Computed values

CoMn2Se4 (space group C2/m) was studied in r2SCAN + SOC, where its local orbital moment on Co with [0.39 0 1] as the spin quantisation axis equals 0.055 μ_B, its local orbital moment on Mn with [0.39 0 1] as the spin quantisation axis equals 0.023 μ_B and its Mn orbital moment for magnetization along the b axis equals 0.024 μ_B.
Within r2SCAN + SOC, CrRu$_{2}$Zn (space group #123) is found to have an orbital contribution to the Ru magnetic moment with spins oriented along the c axis of 0.045 μ_B and a Ru orbital magnetic moment (spin quantization axis along a) of 0.036 μ_B.
Sc$_{4}$Pt$_{2}$Zn$_{3}$ (space group #164) was studied in r²SCAN, where its V$_{zz}$(Pt) equals 4.88 ×10²¹ V/m² and its η$_{Q}$(Pt) equals 0.00.
Within r2SCAN+U, FrCuMnF$_{6}$ (space group #2) is found to have a net spin moment of 0.44 μ_B/atom.
TaNiTe$_{5}$ (space group #63) was studied in HSE06 + SOC, where its intrinsic Seebeck coefficient along the a axis at 300 K equals 1 μV/K, its intrinsic Seebeck coefficient along the a axis at 600 K equals 2 μV/K and its intrinsic Seebeck coefficient along the a axis at 900 K equals 4 μV/K.
Within HSE, Ag2NpBr6 (space group P-31m) is found to have a calculated energy band gap of 2.22 eV.
Within r2SCAN+rVV10 with HSE06 band edges, Fm-3m Co2FeGa(100) on P4/nmm PbBrF(001) (remark: this method failed a lab check: a barrier's change between two metals on one substrate) is found to have a Schottky barrier to the conduction band of 0.12 eV.
Within r²SCAN, U$_{4}$RuPt (space group #1) is found to have a V$_{zz}$(Pt) of 18.1 ×10²¹ V/m² and a η$_{Q}$(Pt) of 0.46.
Within r2SCAN with HSE06 band edges, a F-on-O substitution ($\mathrm{F_{O}}$) in AgZnVO$_{4}$ (space group #82) is found to have a ΔE$_{b}$ (classical, nonradiative hole capture, q = 0) of 1.19 eV.
HfPt$_{5}$Au$_{2}$ (space group #139) was studied in r²SCAN, where its V$_{zz}$(Au) equals 2.37 ×10²¹ V/m² and its η$_{Q}$(Au) equals 0.00.
Within r2SCAN + SOC, valence-band holes in Sr$_{2}$CaSe$_{3}$ (space group #164) is found to have a Seebeck coefficient at 300 K and a carrier concentration of 1e+21 cm⁻³ of 35 μV/K.
Within r2SCAN+rVV10, Cs$_{2}$Hg$_{2}$ThS$_{5}$ (space group #13) is found to have a V$_{zz}$(Hg) of -53.5 ×10²¹ V/m² and a η$_{Q}$(Hg) of 0.19.
Within r²SCAN, Y$_{3}$NiN (space group #63) is found to have a net spin moment of 0.00 μ_B/atom.
C4H14MnN8O6 (space group P-1) was studied in r2SCAN + SOC, where its magnetocrystalline anisotropy K equals 0.0080 MJ/m³ and its magnetic anisotropy energy (MAE) equals 0.015 meV per magnetic atom.
Within r²SCAN, RbPtOsO$_{6}$ (space group #74) is found to have a V$_{zz}$(Os) of -16.6 ×10²¹ V/m² and a η$_{Q}$(Os) of 0.65.
Within r²SCAN, Fr$_{2}$YbAgF$_{6}$ (space group #225) is found to have an E$_{VBM}$ − E$_{VBM}$(opposite spin) of 0.11 eV and an opposite-spin CBM relative to the overall CBM of 2.87 eV.
Within HSE, Ni on Te's site in TeO3 (space group R-3c) is found to have an E(3+/4+) - E$_{VBM}$ of 0.29 eV and an E$_{CBM}$ - E(3+/4+) of 2.64 eV.
The Mössbauer hyperfine parameters of 193Ir in SrBi$_{2}$IrO$_{6}$ (space group #14) was studied in r²SCAN, where its quadrupole splitting (QS) at the Ir site equals -3.38 mm/s, its V$_{zz}$(Ir) equals -21.8 ×10²¹ V/m² and its η$_{Q}$(Ir) equals 0.20.
Within r²SCAN, La4ZnN2 (space group Cmcm) is found to have a V/N of 23.9 A^3/atom.
CrMnRuSi (space group #119) was studied in r²SCAN, where its net spin moment equals 0.20 μ_B/atom.
Within r2SCAN + SOC, BaNiAs (space group #194) is found to have a magnetocrystalline anisotropy K of 0.13 MJ/m³ and a magnetic anisotropy energy (MAE) of 0.057 meV per magnetic atom.
Within r²SCAN, AgBi$_{2}$RuO$_{6}$ (space group #146) is found to have an Ag RMS displacement per axis at 298 K of 0.145 Å, a Bi RMS displacement per axis at 298 K of 0.100 Å, a Ru RMS displacement per axis at 298 K of 0.082 Å and an O RMS displacement per axis at 298 K of 0.111 Å.
Within GW (G0W0@r2SCAN), AgC12N2H8Cl (space group C2) is found to have a calculated smallest direct gap of 3.81 eV, a calculated energy gap including spin-orbit interaction of 3.74 eV and a calculated lowest direct bandgap including spin-orbit interaction of 3.79 eV.
Within r2SCAN + SOC, LaMg3Ni8 (space group R3m) is found to have an orbital contribution to the La magnetic moment with spins oriented along the c axis of -0.002 μ_B and a La orbital magnetic moment (spin quantization axis along a) of -0.002 μ_B.